Calculated properties

PBEsol predicts that Sr4BiSbBr2 (space group P21/m) (2 + 2 superlattice) has an enthalpy of formation of -1.46 eV/atom.
LDA predicts that TaNbTe₄ (space group P3m1, #156) (2/2 SL) (remark: doubtful: it includes the strain energy of another functional's geometry) has an enthalpy of formation of -0.39 eV/atom.
r²SCAN predicts that MgNb2C (space group R-3m) has an enthalpy of formation of -0.35 eV/atom.
SevenNet-0 (machine-learned potential) gives Pt₁₀CdIn (space group Cmmm, #65) (1/1 SL) an enthalpy of formation of -0.14 eV/atom.
BEEF-vdW predicts that Nb₃TaTiMo₂ (space group R-3m, #166) (2/2 SL) has an enthalpy of formation of -0.08 eV/atom.
HSE06 gives Sr₂MgZnP₂F₂ (space group P2₁/m, #11) (2/2 SL) an enthalpy of formation of -2.10 eV/atom.
PBEsol gives Hf₃Zr₃FeSe₂ (space group P-62m, #189) (1/1 SL) an enthalpy of formation of -0.75 eV/atom.
r²SCAN gives KZrO₃ (space group C2/m, #12) an enthalpy of formation of -2.73 eV/atom.
HSE06 predicts that HfInN₂ (space group P4/nmm, #129) (2/2 SL) (remark: doubtful: it includes the strain energy of another functional's geometry) has an enthalpy of formation of -0.66 eV/atom.
PBEsol gives Ba₂ZrNbO₆ (space group Pmma, #51) (2/2 SL) an enthalpy of formation of -3.17 eV/atom.
PET-MAD-S 1.6 (machine-learned potential) gives BaCuBi (space group P6₃/mmc, #194) an enthalpy of formation of -0.71 eV/atom.
RPA@r2SCAN gives CuGeAsS (space group R3m) an enthalpy of formation of -0.29 eV/atom.